Computed values

Calculations on C₄F₆Hg in P1̄ with HSE06 yield a calculated least direct gap of 5.24 eV.
Calculations on Ta2Se in P4/nmm with anisotropic Eliashberg theory in PBEsol, with spin-orbit coupling yield a superconducting temperature by anisotropic Eliashberg theory, with spin-orbit coupling of 4.4 K.
Calculations on Cu2InGaS4 in I-42m with r2SCAN yield a lattice thermal conductivity along a at 300 K by the Boltzmann equation in r2SCAN of 8.81 W/(m K), a lattice thermal conductivity along b at 300 K by the Boltzmann equation in r2SCAN of 8.81 W/(m K), a lattice thermal conductivity along c at 300 K by the Boltzmann equation in r2SCAN of 7.17 W/(m K), a free path beyond which half of the heat is carried at 300 K by the Boltzmann equation in r2SCAN of 157.4 nm, a mean lattice thermal conductivity with one isotope of each element at 300 K by the Boltzmann equation in r2SCAN of 8.30 W/(m K) and a share of the heat-carrying phonons' scattering that is by four-phonon collisions at 300 K by the Boltzmann equation in r2SCAN of 16.5 %.
Calculations on the (10-1) surface of WGeAs in C2/m with PBEsol yield a work function of 4.77 eV.
Calculations on ordered CaTe₀.₂₅S₀.₇₅ in R3m with DD-r2SCANH with spin-orbit coupling yield a calculated band gap of 3.66 eV.
Calculations on Cs₂HgI₄ in P2₁/m with r2SCAN+rVV10 yield a calculated band gap of 2.23 eV.
With Boltzmann equation in r2SCAN+U, we obtain for AgCr₂O₈Y in I4̄m2 (temperature: 300) a mean lattice thermal conductivity in r2SCAN+U at 300 K of 2.14 W/(m K), a lattice thermal conductivity in its worst direction at 300 K by the Boltzmann equation in r2SCAN+U of 2.08 W/(m K), a ratio of the best direction's lattice thermal conductivity to the worst's at 300 K by the Boltzmann equation in r2SCAN+U of 1.09, a mean width of the phonons, as a share of their frequency, at 300 K by the Boltzmann equation in r2SCAN+U of 4.98 % and a share of the lattice thermal conductivity that is tunnelling between modes at 300 K by the Boltzmann equation in r2SCAN+U of 17.99 %.
Calculations on N₂O₃Ti₃ in Cmcm with a learned potential, harmonic, on a structure that the potential relaxed and DFT didn't yield a lowest optical phonon at Γ (negative if imaginary) by a learned potential of 138 cm⁻¹, a highest phonon at Γ without the LO shift by a learned potential of 768 cm⁻¹, a lowest phonon among the waves that double the cell (negative if imaginary) by a learned potential of 78 cm⁻¹, a most imaginary phonon (negative, or 0 if there is none) by a learned potential of 0 cm⁻¹, a top of the phonon spectrum by a learned potential of 950 cm⁻¹ and a mean phonon frequency by a learned potential of 417 cm⁻¹.